{"compound": "Cl_O in amorphous In-Ga-Zn-O (In:Ga:Zn = 1:3:6)", "method": "HSE06 (relaxed in HSE06)", "remark": "a learned potential made the glass; not checked against measurements", "std. dev. of ΔEr among sites (O vacancy filling, reactant ½Cl2, charge state 0 to +1, Fermi level at the CB minimum) [eV]": 0.76, "std. dev. of ΔEr among sites (O vacancy filling, reactant ½Cl2, charge state +2 to +1, Fermi level at the CB minimum) [eV]": 0.58}
{"compound": "a-In–Ga–Zn–O with cation ratio In:Ga:Zn = 1:4:1", "system": "O atom (neighbours Ga at 1.82 Å (which has 3 O), Zn at 1.88 Å (4 O), Zn at 1.94 Å (4 O); 2.67 Å from the defect) at an O vacancy (charge +1; the missing O was bonded to 3 Ga; nearest metals Ga at 1.8 Å, Ga at 2.0 Å, Ga at 2.2 Å, Zn at 2.9 Å and Ga at 2.9 Å)", "method": "HSE06 on r²SCAN geometries", "remark": "a learned potential made the glass; it may ionize in a larger cell; this form is never the stable one in HSE06", "s-channel spin population in the atom's projector augmented-wave sphere [electrons]": 0.007, "p spin population ρp inside the atom's PAW sphere [electrons]": 0.077}
{"compound": "gaseous PtF6", "method": "ωB97M(2)//PBE0-D3(BJ)", "remark": "spin-orbit coupling is treated only roughly", "EBS − ET (broken-symmetry singlet vs triplet) [kJ mol⁻¹]": 17.2}
{"compound": "amorphous In-Ga-Zn oxide (In:Ga:Zn = 2:1:1)", "system": "Ga atom (bonded to 5 O; to 4 O without the defect; 3.85 Å from the defect) at interstitial H (charge +1; as a hydroxyl; nearest metals Ga at 2.3 Å, In at 2.4 Å, Ga at 2.5 Å, Ga at 2.8 Å and In at 3.0 Å)", "method": "DFT-r2SCAN", "remark": "such values missed their lab check; a learned potential made the glass", "⁷¹Ga QCC (C_Q) [MHz]": -28.2, "EFG asymmetry parameter η": 0.53}
{"compound": "SiH2(NEt2)2 adsorbed on bare C54-TiSi2(001)", "system": "molecular adsorption, coverage 0.64 nm⁻²", "method": "r²SCAN+rVV10", "remark": "partly dissociated, with a bond stretched by over 18%; the thin slab distorts; the surface is metastable, as it has a lower form", "Bader charge on the adsorbate (net, positive for electron loss) [e]": -0.78, "change in work function on adsorption (ΔΦ) [eV]": -0.40}
{"compound": "Cl_O in a-In2O3", "system": "n-type limit (EF at the CBM), ½Cl2 and ½O2 reservoirs, O site with pre-defect bonds to In of 2.09, 2.14, 2.21 and 2.27 Å", "method": "DFT-r2SCAN", "remark": "a learned potential made the glass; not checked against measurements; one site in one model; in a larger cell the conduction band may take its electrons; includes a lasting rearrangement of the glass", "energy of formation for charge state -1 [eV]": 3.21}
{"compound": "adsorbed CO on the (321) surface of molybdenum", "system": "simulation cell of 1.11 nm² in the surface plane", "method": "rev-vdW-DF2", "remark": "the surface itself rearranges; at best metastable in rev-vdW-DF2", "mean adsorption energy per adsorbate at 17.1 per nm² (negative values mean binding) [eV]": -1.46}
{"compound": "2H-tungsten disulfide", "system": "(V_W–V_W) defect complex, 2H polytype, at the measured lattice, charge 0, atom: W with 7 S at 2.39 to 2.83 Å, 2.8 Å from the defect", "method": "PBEsol ΔSCF on r²SCAN geometries", "remark": "such values missed their lab check, which had only other elements", "W 4f binding energy shift with respect to the pristine bulk [eV]": 0.26}
{"compound": "low-cristobalite SiO2(101) (single-silanol coverage: 4.9 nm⁻²)", "system": "band of the O-H stretch of weakly hydrogen-bonded OH bonded to Si (the lower in wavenumber of 2 such; one mode per cell) at the reacting site before the step Hf-O-H* + ZrCl4 → Hf-O-ZrCl3* + HCl (earlier: HfCl4 binds at O-H and loses Cl as HCl, then H2O replaces the grafted group's Cl with OH, releasing HCl (three times)), lateral cell size 1.6 nm²", "method": "DFT-PBEsol", "remark": "not checked against measurements; rough, from few k-points", "sum of the two in-plane components of the infrared intensity per cell [km/mol]": 530}
{"compound": "rhodium aluminide", "space_group": "Pm-3m", "system": "randomly distributed substitutional Cl on Rh sites, 12% of Rh sites, equivalent to 6.1 per 100 total lattice sites, no thermal vibrations, isotropic average", "method": "LDA + Kubo-Greenwood on PBEsol geometries", "remark": "not checked against measurements; many defects may have changed form on relaxing", "residual resistivity ρ0 [micro-ohm cm]": 185, "residual resistivity per unit defect concentration [μΩ cm per % of sites]": 30}
{"compound": "gaseous ZrCl2(NH2)", "system": "name: amidodichlorozirconium", "method": "B2GP-PLYP-D3(BJ)//ωB97X-D3(BJ)", "remark": "not checked against measurements", "vertical ionisation energy (VIE) [eV]": 7.25, "adiabatic ionization energy (AIE) [eV]": 7.11, "VEA [eV]": 0.78, "adiabatic electron affinity (EA_a) [eV]": 0.91, "vertical electron detachment energy of the anion [eV]": 1.12}
{"compound": "gas-phase reaction ZnHEt → ZnEt + H", "method": "ωB97M-V//PBE0-D3(BJ)", "BDE at 298 K [kJ mol⁻¹]": 328.7, "ΔG_rxn at 298 K and 1 bar [kJ mol⁻¹]": 294, "ΔG_rxn at 500 K and 1 bar [kJ mol⁻¹]": 270, "ΔG_rxn at 700 K and 1 bar [kJ mol⁻¹]": 245}